crystal  symmetry  case  method  calculated VBM–CBM gap [eV]
cadmium mercury sulfide (CdHg2S3)  Cm, No. 8  -2% biaxial strain in the (100) plane  PBEsol  0.00
Y3SiN4Br  P-43m  +4.5% shear strain between [110] and [001]  HSE06@PBE  2.93